Simulation summary

Sc2TiZnN (space group P4/mmm) | vdW-DF-C09 (remark: doubtful: it includes the strain energy of another functional's geometry) | formation energy -1.15 eV per atom